Simulation summary

orthorhombic intermetallic SrPtSn (#62) was studied in r2SCAN+rVV10, where its density equals 9.23 g/cm³, its energy above competing phases equals -44 meV/atom, its cohesive energy equals 4.75 eV/atom and its states at Fermi level equals 0.39 per eV per atom.
Within r²SCAN, monoclinic ordered Sc0.25Ga0.75N (#8) is found to have a density of 5.31 g/cm³, an energy above competing phases of 135 meV/atom and a cohesive energy of 4.86 eV/atom.
Within r2SCAN+rVV10, tetragonal BaBe2N2 (barium beryllium nitride) (#140) is found to have a density of 4.57 g/cm³, an energy above competing phases of -108 meV/atom and a cohesive energy of 5.11 eV/atom.
orthorhombic Co2SiO4 (#62) was studied in r2SCAN+U, where its density equals 4.70 g/cm³ and its energy above competing phases equals -20 meV/atom. In the lab, it shows a density of 4.74 g/cm³ (orthorhombic).